Simulation summary

We ran r2SCAN+rVV10 on the reaction Ge-S + H2 → Ge-H + H-S of one molecule with one Ge-S bond in amorphous phase of GeS₂ (one 2.22 Å bond taken as typical, in a 106° Ge–S–Ge linkage with 4 S on the attacked Ge and 2 Ge on the leaving-group S, once the product has formed) (remark: a learned potential made the glass) and found that its distance from the attacked Ge to the leaving S is 3.37 Å, its distance from the attacked Ge to the molecule's attacking H is 1.52 Å, its distance from the molecule's attacking H to the transferred H is 2.66 Å and its distance from the leaving S to the transferred H is 1.35 Å.